La2RuB10 (#55) by r²SCAN -> elastic tensor component C11 381 GPa, elastic tensor component C12 132 GPa, elastic tensor component C13 51.0 GPa, elastic tensor component C22 380 GPa, elastic tensor component C23 53.1 GPa, elastic tensor component C33 443 GPa
Ti5MnIr6 (#10) by r²SCAN -> elastic tensor component C44 82.4 GPa, elastic tensor component C55 99.0 GPa, elastic tensor component C66 90.2 GPa, elastic tensor component C15 -11.9 GPa, elastic tensor component C25 29.3 GPa, elastic tensor component C35 -7.5 GPa
BaSrRh2N2 (P-4m2) by r²SCAN -> elastic tensor component C11 289 GPa, elastic tensor component C12 46.9 GPa, elastic tensor component C13 50.3 GPa, elastic tensor component C33 125 GPa, elastic tensor component C44 31.0 GPa, elastic tensor component C66 24.5 GPa
Ba2Zn2SnAs4 (#12) by r²SCAN+rVV10 -> elastic tensor component C44 37.3 GPa, elastic tensor component C55 38.3 GPa, elastic tensor component C66 32.7 GPa, elastic tensor component C15 5.7 GPa, elastic tensor component C25 -1.5 GPa, elastic tensor component C35 5.4 GPa
SrIr2Si2 (#70) by r²SCAN -> elastic tensor component C11 149 GPa, elastic tensor component C12 74.3 GPa, elastic tensor component C13 113 GPa, elastic tensor component C22 267 GPa, elastic tensor component C23 95.7 GPa, elastic tensor component C33 251 GPa
Ca2CuAu3Ga4 (#115) by r²SCAN -> elastic tensor component C11 114 GPa, elastic tensor component C12 53.2 GPa, elastic tensor component C13 78.6 GPa, elastic tensor component C33 125 GPa, elastic tensor component C66 20.9 GPa
Rh4InSb3 (#6) by r²SCAN -> elastic tensor component C46 -1.3 GPa
Mg2MnAsO6 (P1) by r²SCAN+U -> elastic tensor component C44 92.1 GPa, elastic tensor component C55 108 GPa, elastic tensor component C66 110 GPa, elastic tensor component C14 -0.7 GPa, elastic tensor component C15 -11.8 GPa, elastic tensor component C16 21.0 GPa
Sr8P5Se (#82) by r²SCAN+rVV10 -> elastic tensor component C11 92.7 GPa, elastic tensor component C12 20.1 GPa, elastic tensor component C13 20.2 GPa, elastic tensor component C33 93.5 GPa, elastic tensor component C44 21.2 GPa, elastic tensor component C66 20.9 GPa
La3Al2Sn4 (#12) by r²SCAN -> elastic tensor component C44 17.3 GPa, elastic tensor component C55 19.1 GPa, elastic tensor component C66 41.8 GPa, elastic tensor component C15 5.5 GPa, elastic tensor component C25 0.0 GPa, elastic tensor component C35 -9.4 GPa
Li2PbO3 (C2/c) by r²SCAN -> elastic tensor component C44 34.7 GPa, elastic tensor component C55 35.2 GPa, elastic tensor component C66 59.6 GPa, elastic tensor component C15 -24.5 GPa, elastic tensor component C25 27.4 GPa, elastic tensor component C35 1.7 GPa
Sb11S18 (P1) by r²SCAN+rVV10 -> elastic tensor component C24 -1.9 GPa, elastic tensor component C25 0.7 GPa, elastic tensor component C26 -13.5 GPa, elastic tensor component C34 -0.5 GPa, elastic tensor component C35 10.9 GPa, elastic tensor component C36 -4.7 GPa
C12H14N4S2 (#2) by r²SCAN+rVV10 -> elastic tensor component C45 -3.3 GPa, elastic tensor component C46 0.8 GPa, elastic tensor component C56 -2.0 GPa
gadolinium molybdate (#32) by r²SCAN -> elastic tensor component C11 79.2 GPa, elastic tensor component C12 14.6 GPa, elastic tensor component C13 31.7 GPa, elastic tensor component C22 67.1 GPa, elastic tensor component C23 29.4 GPa, elastic tensor component C33 106 GPa
CaAuInAl (#12) by r²SCAN -> elastic tensor component C11 120 GPa, elastic tensor component C12 44.3 GPa, elastic tensor component C13 36.6 GPa, elastic tensor component C22 130 GPa, elastic tensor component C23 60.3 GPa, elastic tensor component C33 106 GPa
Y3Zn2Ge4 (#12) by r²SCAN -> elastic tensor component C44 42.2 GPa, elastic tensor component C55 35.1 GPa, elastic tensor component C66 65.0 GPa, elastic tensor component C15 2.5 GPa, elastic tensor component C25 -2.8 GPa, elastic tensor component C35 -0.5 GPa